trigonal Ge₂In₂O₅ (space group P-3m1)
functional: DFT-LDA
remark: doubtful: it includes the strain energy of another functional's geometry
formation energy: -1.30 eV atom⁻¹

orthorhombic Ti₂V₂Si₃Ge (space group Pmmm)
functional: DFT (PBEsol)
formation energy: -0.44 eV atom⁻¹

tetragonal Ti-Nb-Co compound TiNbCo₆ (space group P4/mmm)
functional: DFT (PBEsol)
formation energy: -0.26 eV atom⁻¹

hexagonal tantalum titanium nitride (Ta₄TiN₅) (space group P-6m2)
functional: DFT (PBEsol)
formation energy: -1.42 eV atom⁻¹

cubic cesium aluminum oxide (CsAlO₂) (space group Fd-3m)
functional: MACE-MPA-0 (machine-learned potential)
formation energy: -2.65 eV atom⁻¹

K2Ge2CS (space group P3m1)
functional: DFT (PBE)
formation energy: 0.19 eV atom⁻¹

GeSnPCl (space group R3m)
functional: DFT (PBEsol)
formation energy: -0.28 eV atom⁻¹

orthorhombic Au-Ag-Sn compound Au₂AgSn (space group Amm2)
functional: optB86b-vdW
remark: doubtful: it includes the strain energy of another functional's geometry
formation energy: -0.07 eV atom⁻¹

rhombohedral aluminum lead silicide (Al₄PbSi) (space group R3m)
functional: vdW-DF-cx
formation energy: 0.26 eV atom⁻¹

orthorhombic barium calcium titanium oxide (BaCaTi₂O₆) (space group Pmm2)
functional: DFT (PBE)
formation energy: -3.13 eV atom⁻¹

hexagonal barium niobium oxide (BaNbO₃) (space group P6₃/mmc)
functional: DFT (PBEsol)
formation energy: -2.88 eV atom⁻¹

monoclinic Co-Ni-Al compound CoNiAl₂ (space group P2/m)
functional: DFT (PBE)
formation energy: -0.62 eV atom⁻¹

monoclinic mercury zinc telluride (Hg₂ZnTe₃) (space group C2)
functional: DFT-LDA
remark: doubtful: it includes the strain energy of another functional's geometry
formation energy: -0.16 eV atom⁻¹

Sr2HfTiO6 (space group P4/mmm)
functional: LAK
remark: doubtful: it includes the strain energy of another functional's geometry
formation energy: -3.61 eV atom⁻¹

monoclinic Hf₈Si₇Ge (space group C2/m)
functional: DFT (r2SCAN)
remark: doubtful: it includes the strain energy of another functional's geometry
formation energy: -0.45 eV atom⁻¹

orthorhombic zinc nickel boride (ZnNiB) (space group Pmn2₁)
functional: DFT (r2SCAN)
remark: doubtful: it includes the strain energy of another functional's geometry
formation energy: 0.03 eV atom⁻¹

orthorhombic Li-Au compound LiAu₂ (space group Cmmm)
functional: SevenNet-l3i5 (machine-learned potential)
formation energy: -0.34 eV atom⁻¹

orthorhombic gallium aluminum antimonide (GaAlSb₂) (space group Pmc2₁)
functional: AM05
remark: doubtful: it includes the strain energy of another functional's geometry
formation energy: -0.12 eV atom⁻¹

rhombohedral Y-Ag-Al compound Y₂Ag₅Al (space group R-3m)
functional: PET-OMat-S (machine-learned potential)
formation energy: -0.28 eV atom⁻¹

orthorhombic CdSTe₄ (space group Pmn2₁)
functional: DFT (PBEsol)
formation energy: 0.08 eV atom⁻¹

Ag2CrO4 (space group Cmcm)
functional: DFT (PBEsol)
formation energy: -1.06 eV atom⁻¹
measured: Ag2CrO4 (Pnma): formation enthalpy -712 kJ/mol (298 K)

GeSb2Se2Te2 (space group I-4m2)
functional: DFT (PBE)
formation energy: -0.06 eV atom⁻¹

Pb2HfZrO6 (space group Fm-3m)
functional: DFT (r2SCAN)
formation energy: -2.69 eV atom⁻¹

HoFeCo3B (space group P6/mmm)
functional: DFT (PBE)
formation energy: -0.34 eV atom⁻¹